Computed values

Within DD-PBE0 on HSE06 geometries, Ca on Al's site next to F on O's site in α-Al2O3 (R-3c) (charge +1, spin 1/2, about C1 symmetry, nucleus: Al with 6 O at 1.83 to 1.98 Å, 3.28 Å from the atom with the most spin) is found to have a quadrupole coupling constant CQ(²⁷Al) of 3.43 MHz and a Voronoi atomic spin population ρ of -0.002 electrons.
A Li-for-Al substitution (Li_{Al}) in wurtzite aluminum nitride (charge +1, spin 3/2, about C3v symmetry, nucleus: Al with 4 N at 1.87 to 1.90 Å, 1.9 Å from the atom with the most spin, mean of 6 alike) was studied in DD-PBE0 on HSE06 geometries, where its quadrupole coupling constant CQ(²⁷Al) equals 3.92 MHz and its Voronoi atomic spin population ρ equals -0.003 electrons.